DFT results

## NbMg2ScC (P3m1), pair: Nb Sc
PET-MAD, in a cluster expansion on structures that the potential relaxed and DFT didn't results
order–disorder transition temperature from an MLIP-based cluster expansion: 755 K
temperature at which the structure becomes fully disordered in a cluster expansion trained on machine-learning potential energies: 800 K
fraction of antisite defects at 1000 K (ML potential cluster expansion): 50 %
cluster-expansion ordering energy based on a machine-learned interatomic potential: 21 meV per atom

## SnInNi3S2 (R-3m), pair: In Sn
PET-OMATPES, in a cluster expansion on structures that the potential relaxed and DFT didn't results
order–disorder transition temperature from an MLIP-based cluster expansion: 286 K
temperature at which the structure becomes fully disordered in a cluster expansion trained on machine-learning potential energies: 2041 K
fraction of antisite defects at 1000 K (ML potential cluster expansion): 39.9 %
cluster-expansion ordering energy based on a machine-learned interatomic potential: 5 meV per atom

## BaMg2Au2 (I4/mmm), pair: Au Mg
PET-MAD, in a cluster expansion on structures that the potential relaxed and DFT didn't results
remark: or higher
order–disorder transition temperature from an MLIP-based cluster expansion: 4000 K
temperature at which the structure becomes fully disordered in a cluster expansion trained on machine-learning potential energies: 4000 K

## GaIr2Mg (Fm-3m), pair: Ga Mg
PET-MAD, in a cluster expansion on structures that the potential relaxed and DFT didn't results
order–disorder transition temperature from an MLIP-based cluster expansion: 386 K
temperature at which the structure becomes fully disordered in a cluster expansion trained on machine-learning potential energies: 426 K
fraction of antisite defects at 1000 K (ML potential cluster expansion): 49.8 %
cluster-expansion ordering energy based on a machine-learned interatomic potential: 17 meV per atom

## NaAg2BiCl6 (R-3), pair: Ag Na
PET-MAD, in a cluster expansion on structures that the potential relaxed and DFT didn't results
order–disorder transition temperature from an MLIP-based cluster expansion: 202 K
temperature at which the structure becomes fully disordered in a cluster expansion trained on machine-learning potential energies: 1353 K
fraction of antisite defects at 1000 K (ML potential cluster expansion): 57.5 %
cluster-expansion ordering energy based on a machine-learned interatomic potential: 3 meV per atom

## PdLi (P-6m2), pair: Li Pd
PET-MAD, in a cluster expansion on structures that the potential relaxed and DFT didn't results
order–disorder transition temperature from an MLIP-based cluster expansion: 1430 K
temperature at which the structure becomes fully disordered in a cluster expansion trained on machine-learning potential energies: 1570 K
fraction of antisite defects at 1000 K (ML potential cluster expansion): 1.7 %
cluster-expansion ordering energy based on a machine-learned interatomic potential: 101 meV per atom